Computed values

Sc2Se3 in Pnma
functional: r2SCAN+rVV10
energy of formation: -1.88 eV per atom